Computed values

compound & symmetry & method & result \\
\hline
Ba$_{2}$MgAu & R3m & r²SCAN+rVV10 & calculated E$_{g}$ (monolayer) 0.00 eV \\
VO(PO$_{4}$) & P4/n & r²SCAN+rVV10 & calculated E$_{g}$ (monolayer) 1.98 eV; calculated lowest single-layer direct bandgap 2.22 eV \\